Computed values

When Li2Ca (Fd-3m) is calculated with DFT (r2SCAN), the bulk modulus is 16 GPa.
We ran DFT (r2SCAN) on Ca3Ag4Sn4 (Immm) and found that its average partial charge on calcium by Bader partitioning is 1.38 e, its average partial charge on silver by Bader partitioning is -0.48 e and its average partial charge on tin by Bader partitioning is -0.56 e.
We ran r²SCAN+rVV10 on In5GaBi2 (Pbam) and found that its mean Bader basin volume V_Bader of In is 26.3 Å3, its mean Bader basin volume V_Bader of Ga is 20.5 Å3 and its mean Bader basin volume V_Bader of Bi is 30.6 Å3.
When TiIrZn (P-3m1) is calculated with DFT (r2SCAN), the unscreened Drude plasma energy is 2.69 eV, the lowest principal unscreened plasma frequency is 2.11 eV, the position of the lowest plasmon resonance is 15.40 eV, the fraction of incident sunlight absorbed by an opaque specimen is 44 %, the light transmittance τ_v of a 10 nm layer is 20 % and the spectral extent of optical hyperbolicity is 0.00 eV.
We ran DFT (r2SCAN) on Ca3Al2N4 (P212121) and found that its stiffness matrix element C44 is 73.6 GPa, its stiffness matrix element C55 is 94.7 GPa and its stiffness matrix element C66 is 67.2 GPa.
When Fr2NiO2 (I4/mmm) is calculated with r²SCAN+U+rVV10, the electron eff. mass (ab plane) is 17 m₀.
We ran r²SCAN+U+rVV10 on Na2Ni(C5O5)2·6H2O (P-1) and found that its n(Ni 3d) per atom summed over filled states is 8.2, its normalized first moment of the occupied Ni 3d projected density of states about the VBM is -2.89 eV, its n(H 1s) per atom summed over filled states is 0.4, its normalized first moment of the occupied H 1s projected density of states about the VBM is -7.73 eV, its n(C 2p) per atom summed over filled states is 2.2 and its normalized first moment of the occupied C 2p projected density of states about the VBM is -6.64 eV.
When MnAgAuZn (F-43m) is calculated with DFT (r2SCAN), the d ln μ/d ln V of the magnetic moment μ is 0.29 and the bulk modulus B is 116 GPa.
When NbVCrMn (F-43m) is calculated with DFT (r2SCAN), the reflectivity for light of wavelength 450 nm is 57 %, the reflectivity for light of wavelength 550 nm is 56 %, the reflectivity for light of wavelength 633 nm is 57 % and the reflectivity for light of wavelength 650 nm is 57 %.
We ran DFT (r2SCAN) on LuRhAl (Pnma) and found that its zz component of the Lu electric-field-gradient tensor in its principal axis system is 8.13 ×10²¹ V/m², its EFG asymmetry parameter η at the Lu site is 0.28, its Lu quadrupolar coupling magnitude is 686 MHz, its highest Lu NQR frequency is 146 MHz, its zz component of the Rh electric-field-gradient tensor in its principal axis system is 8.71 ×10²¹ V/m² and its EFG asymmetry parameter η at the Rh site is 0.31.
When K2NpBr4Cl2 (C2/m) is calculated with r²SCAN+rVV10, the formation enthalpy is -1.99 eV/atom.
We ran DFT (r2SCAN) on Ba2(O2)F2 (P21/c) and found that its formation enthalpy is -3.04 eV/atom.